{"compound": "BaLa2PdPt2", "space_group": "#11", "method": "r²SCAN+rVV10", "magnetization M [μ_B/atom]": 0.00}
{"compound": "Hf2O16Pa3Y3", "space_group": "#21", "method": "r2SCAN meta-GGA", "formation energy [eV per atom]": -3.94}
{"compound": "Al17Ir19Si25", "space_group": "#44", "method": "r2SCAN meta-GGA", "V/N [Å³/atom]": 15.1}
{"compound": "B2MoTa(210) surface", "space_group": "#11", "method": "r2SCAN meta-GGA", "Ead (intact N2, r2SCAN) [eV]": -0.77}
{"compound": "CsLi2Ba2Pt2", "space_group": "I4/mmm", "method": "r²SCAN+rVV10", "formation energy [eV per atom]": -0.43}
{"compound": "Te2W", "space_group": "#62", "method": "r²SCAN+rVV10", "magnetization M [μ_B/atom]": 0.00}
{"compound": "AgOsPt(0001) surface", "space_group": "#166", "system": "sites: 2", "method": "RPA, on RPBE's structures", "E_ads^RPA(CO) [eV]": -0.06}
{"compound": "cubic perovskite BaMoO3", "space_group": "Pm-3m", "system": "(211) surface", "method": "r2SCAN meta-GGA", "electron work function [eV]": 3.30}
{"compound": "Ni6Zn3Al2Ge3", "space_group": "Ia-3", "method": "r2SCAN meta-GGA", "crystal density [g cm⁻³]": 7.56, "ΔE vs. competing phases [meV atom⁻¹]": 21, "cohesive energy of the solid [eV per atom]": 4.00, "density of states at the Fermi level [per eV per atom]": 0.39}
{"compound": "Ba2F4KLiO2", "space_group": "#36", "method": "HSE06 hybrid DFT", "theoretical electronic band gap [eV]": 4.45}
{"compound": "β-AsCrO4", "method": "HSE06 hybrid DFT", "V/N [Å³/atom]": 11.3}
{"compound": "O16Pt3Zn10", "space_group": "#47", "method": "HSE06 hybrid DFT", "formation energy [eV per atom]": -1.14}
{"compound": "Sr3Te2Br2", "space_group": "I213", "method": "r²SCAN+rVV10", "formation energy [eV per atom]": -2.11}
{"compound": "CaSbTe2YZn", "space_group": "#166", "method": "r2SCAN meta-GGA", "shear modulus μ [GPa]": 15, "Young modulus [GPa]": 37}
{"compound": "Co18Ag20Ge3", "space_group": "P-3", "system": "(0001) surface", "method": "r2SCAN meta-GGA", "specific surface energy [J m⁻²]": 0.76}
{"compound": "GeI2Sr3(001) surface", "space_group": "#12", "method": "r2SCAN meta-GGA", "ionisation energy [eV]": 3.61}